1. rhombohedral Mg₂Pb₂SnS₅ [R3m]: r2SCAN+rVV10+SOC formation energy -1.0 eV/atom
2. tetragonal Ca₄Cd [I4/m]: LDA volume 34 Å³/atom
3. trigonal Ba₃S₂Te [P3̄m1]: PBEsol bulk modulus 41 GPa
4. orthorhombic ScTiNO₂ [I2₁2₁2₁]: PBEsol volume 11 Å³/atom
5. trigonal SnPb₃Ge₄ [P3m1]: BEEF-vdW density of states within about 0.2 eV of the Fermi level 0.306 states/eV per atom
6. rhombohedral CdZn₃Se₃Te [R3m]: vdW-DF2 bulk modulus 41 GPa
7. cubic perovskite SrSiO₃, -1.5% strain applied along the [110] axis: PBEsol calculated smallest direct gap 3.763 eV
8. Sr3YO [Pm-3m]: HSE06 lowest optical phonon at the zone centre (negative if imaginary) -90.93 cm⁻¹
9. triclinic K₂In₂SiGe₃O₁₂ [P1]: HISS+SOC calculated band gap 5.7 eV
10. tetragonal NbRuMo₂ [P4/mmm]: AM05 calculated band gap 0.0 eV
11. orthorhombic MnNi₅ [Cmmm]: optB86b-vdW density of states within about 0.2 eV of the Fermi level 1.175 states/eV per atom, spin polarisation near the Fermi level -28.96 %, largest spin moment on one atom 3.163 μB
12. tetragonal Cd₂Zn₃Te₅ [I4̄m2], +2.4% shear, axes [100] and [001]: PBEsol lowest optical phonon at the zone centre (negative if imaginary) 31.96 cm⁻¹
13. tetragonal NbFe₄ [I4/mmm]: HISS (remark: doubtful: it relaxed to a cell whose proportions differ from the given one's by over 8%) density of states within about 0.2 eV of the Fermi level 0.302 states/eV per atom, spin polarisation near the Fermi level -19.37 %, largest spin moment on one atom 3.216 μB
14. TaN [P-62m], -0.8% biaxial strain in the (0001) plane: HSE06 calculated band gap 0.0 eV; vs measured: unstrained TaN (ε, hexagonal, P-62m): band gap = 0 eV (a metal, no gap)
15. Sc4Au3Cd [R-3m], at 3 GPa: MACE-MPA-0 (machine-learned potential) lowest optical phonon at the zone centre (negative if imaginary) 29.92 cm⁻¹
16. AlBNP [Pmm2], +1.2% uniaxial strain along [001]: OFR2 volume 11 Å³/atom